Computed values

compound & space group & case & method & typical Ru–Ru nearest-neighbor distance [Å] & typical distance d(Ru–Al) to the closest Al atom [Å] & typical Al–Al nearest-neighbor distance [Å] \\
\hline
Al & Fm$\bar{3}$m & random distribution of Ru on the Al sublattice, 12.0 for every 100 atomic sites of the perfect crystal & GGA-PBEsol & 3.08 & 2.61 & 2.70 \\